r²SCAN+rVV10 run on Si(100)-(2×1) slab with one OH at the same end of every dimer in a row and one H at the opposite end, Cl atom (bonded to Nb; Cl-Nb 2.33 Å; one of 4 alike) of intact adsorbed NbCl5, θ = 0.85 nm⁻² (remark: the surface is metastable, as it has a lower form) finished: height above the adsorbate-free surface's top heavy atom = 2.7 Å
r²SCAN+rVV10 run on bare β-Si3N4(0001), F atom (bonded to Si of the surface; F-surface Si 1.58 Å) of reacted CF4 (split into CF2 (on N) and 2 × F (on Si)), coverage 0.67 per nm² (remark: the surface is metastable, as it has a lower form; other products may be lower) finished: height above the adsorbate-free surface's top heavy atom = 1.0 Å
r²SCAN+rVV10 run on bare, unpassivated (110) GaAs, F atom (in F5W; bonded to W; F-W 1.89 Å; one of 4 alike) of the adsorbed product of the step WF6 → WF5* + F*, θ = 0.74 nm⁻² (remark: the product may have lower forms) finished: height above the adsorbate-free surface's top heavy atom = 1.0 Å
r²SCAN+rVV10 run on bare Mo(110) slab, C atom (bonded to O and 3 C; C-O 1.44 Å, C-C 1.53 Å; one of 3 alike) of intact adsorbed Hf(OtBu)4, θ = 0.65 nm⁻² finished: height above the adsorbate-free surface's top heavy atom = 3.2 Å